| crystal | space group | case | theory | remark | result |
|---|---|---|---|---|---|
| D019 Al3Y | P63/mmc | - | PBEsol | not checked against measurements | product ρλ of resistivity and mean free path (constant mean free path, along a) 22.9 ×10⁻¹⁶ Ω m²; product ρλ of resistivity and mean free path (constant mean free path, along c) 11.0 ×10⁻¹⁶ Ω m²; product ρλ of resistivity and mean free path (constant mean free path, averaged over directions) 16.8 ×10⁻¹⁶ Ω m² |
| amorphous Al2O3 with 7.2 OH/nm² | - | reaction MoCl5 → MoCl4* + Cl* at a full inhibitor layer of ethanol (bound by EtOH + OH* → C2H5O* + H2O; 5.4 per nm²), less one molecule per cell,, 1.11 nm² cell | optB88-vdW//r2SCAN+rVV10 | not checked against measurements; a surface atom is drawn up, over an unknown barrier; one patch of a glass that a learned potential made; the slab has a lower form | reaction energy (from the separated reactants to the adsorbed products) -0.22 eV |
| c-C(CHCH)CHCHCHCH/Co(0001) | - | - | rev-vdW-DF2 | - | shortest bond from adsorbate C to surface Co 1.93 Å; longest C-C bond length within the adsorbate 1.47 Å |
| substrate-free ZrO2 film with a thickness of 8 cation layers, cut parallel to the (011) plane of the polar Pca21 crystal | - | polar axis c, with 1 × (O replaced by N on the positive face and O replaced by F on the negative face) per 38 Å² cell | r2SCAN+rVV10 | the same calculation in HSE06 missed its lab check; the k-mesh can miss a band edge | ionisation energy (from the bulk band edge, polarization's positive face) 6.43 eV; ionisation energy (from the bulk band edge, polarization's negative face) 6.45 eV |